DFT results

We ran hybrid DFT (HSE06) on a Sn atom occupying a Hf lattice site next to interstitial Cu in monoclinic HfO2 (in its lowest form at each charge) (remark: not checked against measurements) and found that its thermodynamic transition level ε(+1/-1) relative to the valence band maximum at a hydrostatic volumetric strain of -1.5% is 4.250 eV, its thermodynamic transition level ε(+1/-1) relative to the valence band maximum at a hydrostatic volumetric strain of +1.5% is 4.024 eV, its ε(+1/-1) − E_VBM at -2% biaxial (001) strain is 4.417 eV, its ε(+1/-1) − E_VBM at +2% biaxial (001) strain is 3.852 eV, its ε(+1/-1) − E_VBM under [100] uniaxial stress at -1% strain is 4.193 eV and its ε(+1/-1) − E_VBM under [100] uniaxial stress at +1% strain is 4.061 eV.

When a La atom occupying a Hf lattice site next to a P atom occupying a Si lattice site in zircon-type HfO4Si (in its lowest form at each charge) is calculated with hybrid DFT (HSE06) (remark: its two charges lie on unlike sites or axes; not checked against measurements), the thermodynamic transition level ε(0/-2) relative to the valence band maximum at a hydrostatic volumetric strain of -1.5% is 6.036 eV, the thermodynamic transition level ε(0/-2) relative to the valence band maximum at a hydrostatic volumetric strain of +1.5% is 5.880 eV, the ε(0/-2) − E_VBM at -2% biaxial (001) strain is 5.964 eV, the ε(0/-2) − E_VBM at +2% biaxial (001) strain is 5.947 eV, the thermodynamic transition level (0/-2) relative to the valence band maximum, uniaxial stress along [100] giving -1% strain, energetically preferred orientation is 5.962 eV and the thermodynamic transition level (0/-2) relative to the valence band maximum, uniaxial stress along [100] giving +1% strain, energetically preferred orientation is 5.957 eV.

We ran hybrid DFT (HSE06) on a Hf atom occupying an Al lattice site next to an Y atom occupying an Al lattice site in α-Al2O3 (#167) (in its lowest form at each charge) (remark: the supercell may bias an open shell's anisotropy; its two charges lie on unlike sites or axes; not checked against measurements) and found that its thermodynamic transition level ε(0/-1) relative to the valence band maximum at a hydrostatic volumetric strain of -1.5% is 7.514 eV, its thermodynamic transition level ε(0/-1) relative to the valence band maximum at a hydrostatic volumetric strain of +1.5% is 7.338 eV, its ε(0/-1) − E_VBM at -2% biaxial (001) strain is 7.226 eV, its ε(0/-1) − E_VBM at +2% biaxial (001) strain is 7.390 eV, its thermodynamic transition level (0/-1) relative to the valence band maximum, uniaxial stress along [100] giving -1% strain, energetically preferred orientation is 7.352 eV and its thermodynamic transition level (0/-1) relative to the valence band maximum, uniaxial stress along [100] giving +1% strain, energetically preferred orientation is 7.380 eV.

We ran hybrid DFT (HSE06) on an Al atom occupying a Si lattice site next to a B atom occupying a Si lattice site in 4H-CSi (#186) (in its lowest form at each charge) (remark: not checked against measurements) and found that its thermodynamic transition level ε(0/-1) relative to the valence band maximum at a hydrostatic volumetric strain of -1.5% is 0.454 eV, its thermodynamic transition level ε(0/-1) relative to the valence band maximum at a hydrostatic volumetric strain of +1.5% is 0.445 eV, its ε(0/-1) − E_VBM at +2% biaxial (001) strain is 0.316 eV, its thermodynamic transition level (0/-1) relative to the valence band maximum, uniaxial stress along [100] giving -1% strain, energetically preferred orientation is 0.380 eV and its thermodynamic transition level (0/-1) relative to the valence band maximum, uniaxial stress along [100] giving +1% strain, energetically preferred orientation is 0.380 eV.

When a Ca atom occupying a La lattice site next to a N atom occupying an O lattice site in rhombohedral AlLaO3 (#167) (in its lowest form at each charge) is calculated with hybrid DFT (HSE06) (remark: rough, as the host's stress is far from linear; the supercell may bias an open shell's anisotropy; depends on the cell's size; not checked against measurements), the thermodynamic transition level ε(+3/+2) relative to the valence band maximum at a hydrostatic volumetric strain of -1.5% is 1.316 eV, the thermodynamic transition level ε(+3/+2) relative to the valence band maximum at a hydrostatic volumetric strain of +1.5% is 1.415 eV and the ε(+3/+2) − E_VBM at +2% biaxial (001) strain is 0.962 eV.

When a Cd atom occupying a Ga lattice site next to interstitial Ga in wurtzite GaN (#186) (in its lowest form at each charge) is calculated with hybrid DFT (HSE06) (remark: not checked against measurements), the thermodynamic transition level ε(+2/0) relative to the valence band maximum at a hydrostatic volumetric strain of -1.5% is 2.797 eV, the thermodynamic transition level ε(+2/0) relative to the valence band maximum at a hydrostatic volumetric strain of +1.5% is 2.712 eV, the ε(+2/0) − E_VBM at -2% biaxial (001) strain is 2.611 eV, the ε(+2/0) − E_VBM at +2% biaxial (001) strain is 2.713 eV, the thermodynamic transition level (+2/0) relative to the valence band maximum, uniaxial stress along [100] giving -1% strain, energetically preferred orientation is 2.694 eV and the thermodynamic transition level (+2/0) relative to the valence band maximum, uniaxial stress along [100] giving +1% strain, energetically preferred orientation is 2.723 eV.

When a C atom occupying a N lattice site next to a Zr atom occupying an Al lattice site in 2H-AlN (in its lowest form at each charge) is calculated with hybrid DFT (HSE06) (remark: not checked against measurements), the thermodynamic transition level ε(0/-1) relative to the valence band maximum at a hydrostatic volumetric strain of -1.5% is 5.498 eV, the thermodynamic transition level ε(0/-1) relative to the valence band maximum at a hydrostatic volumetric strain of +1.5% is 5.437 eV, the ε(0/-1) − E_VBM at -2% biaxial (001) strain is 5.742 eV, the ε(0/-1) − E_VBM at +2% biaxial (001) strain is 5.168 eV, the thermodynamic transition level (0/-1) relative to the valence band maximum, uniaxial stress along [100] giving -1% strain, energetically preferred orientation is 5.507 eV and the thermodynamic transition level (0/-1) relative to the valence band maximum, uniaxial stress along [100] giving +1% strain, energetically preferred orientation is 5.389 eV.

We ran hybrid DFT (HSE06) on N on Ge's site next to a vacancy of Ge in diamond-cubic Ge (Fd-3m) (in its lowest form at each charge) (remark: the spin is unsure) and found that its thermodynamic transition level ε(0/-1) relative to the valence band maximum at a hydrostatic volumetric strain of -1.5% is 0.178 eV, its thermodynamic transition level ε(0/-1) relative to the valence band maximum at a hydrostatic volumetric strain of +1.5% is 0.174 eV, its (0/-1) transition level above the valence band maximum under -2% biaxial (001) in-plane strain, for the lowest-energy orientation is 0.222 eV, its (0/-1) transition level above the valence band maximum under +2% biaxial (001) in-plane strain, for the lowest-energy orientation is 0.057 eV, its thermodynamic transition level (0/-1) relative to the valence band maximum, uniaxial stress along [110] giving -1% strain, energetically preferred orientation is 0.197 eV and its thermodynamic transition level (0/-1) relative to the valence band maximum, uniaxial stress along [110] giving +1% strain, energetically preferred orientation is 0.154 eV.

When Mg on Hf's site next to a vacancy of O in HfZrO4 (Pc) (an ordered alloy, in its lowest form at each charge) is calculated with hybrid DFT (HSE06) (remark: the supercell may bias an open shell's anisotropy; a doubtful electronic state; its two charges lie on unlike sites or axes; not checked against measurements), the thermodynamic transition level ε(-1/-2) relative to the valence band maximum at a hydrostatic volumetric strain of -1.5% is 4.508 eV, the thermodynamic transition level ε(-1/-2) relative to the valence band maximum at a hydrostatic volumetric strain of +1.5% is 4.565 eV, the ε(-1/-2) − E_VBM at -2% biaxial (001) strain is 4.571 eV, the ε(-1/-2) − E_VBM at +2% biaxial (001) strain is 4.537 eV, the ε(-1/-2) − E_VBM under [100] uniaxial stress at -1% strain is 4.527 eV and the ε(-1/-2) − E_VBM under [100] uniaxial stress at +1% strain is 4.540 eV.

When a Mo atom occupying a Zr lattice site in baddeleyite (O2Zr) (in its lowest form at each charge) is calculated with hybrid DFT (HSE06) (remark: the supercell may bias an open shell's anisotropy; not checked against measurements), the thermodynamic transition level ε(+2/+1) relative to the valence band maximum at a hydrostatic volumetric strain of -1.5% is 2.102 eV, the thermodynamic transition level ε(+2/+1) relative to the valence band maximum at a hydrostatic volumetric strain of +1.5% is 2.131 eV, the ε(+2/+1) − E_VBM at -2% biaxial (001) strain is 2.256 eV, the ε(+2/+1) − E_VBM at +2% biaxial (001) strain is 2.082 eV, the ε(+2/+1) − E_VBM under [100] uniaxial stress at -1% strain is 2.136 eV and the ε(+2/+1) − E_VBM under [100] uniaxial stress at +1% strain is 2.068 eV.